crystal, symmetry, theory, result
Ba5In3Ga2Sn, P-6m2, DFT-r2SCAN, unscreened Drude plasma frequency ħω_p 1.92 eV; minimum unscreened ħω_p over polarizations 1.34 eV; energy of the lowest plasmon mode 9.89 eV; total solar absorptance of an opaque surface 48 %; visible light transmission (VLT) through a 10 nm film 26 %; hyperbolic bandwidth 0.00 eV
Y2Pd3GaSn4, "P-4m2, no. 115", DFT-r2SCAN, unscreened Drude plasma frequency ħω_p 3.85 eV; minimum unscreened ħω_p over polarizations 2.26 eV; energy of the lowest plasmon mode 13.82 eV; total solar absorptance of an opaque surface 44 %; visible light transmission (VLT) through a 10 nm film 21 %; hyperbolic bandwidth 0.00 eV
LaMnGa6, P4/mmm, DFT-r2SCAN, unscreened Drude plasma frequency ħω_p 4.55 eV; minimum unscreened ħω_p over polarizations 4.15 eV; energy of the lowest plasmon mode 14.08 eV; plasmonic figure of merit −ε′/ε″ at 633 nm 0.08; total solar absorptance of an opaque surface 37 %; visible light transmission (VLT) through a 10 nm film 18 %
Ti4PdZn, "P4/mmm, no. 123", DFT-r2SCAN, unscreened Drude plasma frequency ħω_p 3.61 eV; minimum unscreened ħω_p over polarizations 2.80 eV; energy of the lowest plasmon mode 14.49 eV; plasmonic figure of merit −ε′/ε″ at 633 nm 0.08; total solar absorptance of an opaque surface 41 %; visible light transmission (VLT) through a 10 nm film 18 %